Computed values

Calculations on Zn on Si's site next to interstitial Cu in diamond cubic Si [Fd-3m] (charge +1, spin 1, about C3v symmetry, nucleus: Si with 4 Si at 2.35 to 2.38 Å and 1 Cu at 2.55 Å, 2.35 Å from the atom with the most spin, mean of 3 alike) with HSE06 (remark: the ground state is unsure; probably depends on the cell's size; the isotropic part lacks core polarization) yield a principal ²⁹Si hyperfine value (smallest in size) of 3.43 MHz, a principal ²⁹Si hyperfine value (middle in size) of 6.11 MHz and a principal ²⁹Si hyperfine value (largest in size) of 6.78 MHz.